Task: estimate the DFT (r2SCAN) result for non-crystalline Hf–Ta–O (16.4 at.% Hf, 14.5 at.% Ta and 69.1 at.% O) (remark: a learned potential made the glass).
Answer: static dielectric constant ε_0 19.4

Task: estimate the r²SCAN+rVV10 result for non-crystalline GeSiAsSe (atomic ratio Ge:Si:As:Se = 19:22:29:30) (remark: a learned potential made the glass).
Answer: mass per unit volume 4.238 g/cm^3, E-modulus 39.7 GPa, average coordination number 3.10, mean bond length 2.414 angstrom and energy of formation ΔE_f -0.0760 eV/atom